Computed values

According to r2SCAN+rVV10, Ba2SbAt (space group R-3m, #166) has an average Bader charge of Ba of 1.34 e, an average Bader charge of Sb of -1.86 e and an average Bader charge of At of -0.82 e. According to DFT (r2SCAN), Pt4Rh4Nb (space group I4/mmm, #139) has an average Bader charge of Nb of 1.69 e, an average Bader charge of Rh of 0.00 e and an average Bader charge of Pt of -0.43 e. At the r2SCAN+U+rVV10 level, KAgCrBr6 (space group P312) shows an average Bader charge of K of 0.85 e, an average Bader charge of Ag of 0.67 e, an average Bader charge of Cr of 1.51 e and an average Bader charge of Br of -0.51 e. According to DFT (r2SCAN), Zr2Ag3F14 (space group P-1, #2) has an average Bader charge of Ag of 1.34 e, an average Bader charge of Zr of 2.89 e and an average Bader charge of F of -0.70 e. According to r2SCAN+rVV10, Ba5Ge2Br2 (space group Cmce) has an average Bader charge of Ba of 1.19 e, an average Bader charge of Ge of -2.07 e and an average Bader charge of Br of -0.91 e. At the DFT (r2SCAN) level, Mo3Ga2O12 (space group Pbcn, #60) shows an average Bader charge of Ga of 2.13 e, an average Bader charge of Mo of 2.79 e and an average Bader charge of O of -1.05 e. At the DFT (r2SCAN) level, YPdCu (space group P-6m2) shows an average Bader charge of Y of 1.76 e, an average Bader charge of Pd of -1.23 e and an average Bader charge of Cu of -0.53 e. At the r2SCAN+rVV10 level, KHgI3·H2O (space group Pna2_1, #33) shows an average Bader charge of K of 0.86 e, an average Bader charge of Hg of 0.42 e, an average Bader charge of O of -1.23 e, an average Bader charge of H of 0.59 e and an average Bader charge of I of -0.41 e.